Simulation summary

| Crystal | Symmetry | Method | Unscreened plasma frequency [eV] | √⟨v_F²⟩ [×10⁵ m/s] | Interconnect figure of merit ρλ [×10⁻¹⁶ Ω m²] | Lowest plasma frequency ω_p [eV] | Largest intraband plasma frequency [eV] | ρ_0λ along the best axis [×10⁻¹⁶ Ω m²] |
|---|---|---|---|---|---|---|---|---|
| ZnCrN2 | I-42d, #122 | r2SCAN | 0.99 | 1.96 | 104 | 0.77 | 1.08 | 85.8 |
| LaPd7Zn5 | Imm2, #44 | r2SCAN | 3.89 | 5.43 | 19.1 | 3.76 | 3.97 | 18.3 |
| Yb5Si3 | P63/mcm, #193 | r2SCAN | 0.79 | 0.42 | 61.3 | 0.64 | 1.02 | 47.3 |
| LaRh2Cu2B | Cmm2, #35 | r2SCAN | 3.75 | 4.48 | 16.9 | 2.44 | 5.30 | 9.59 |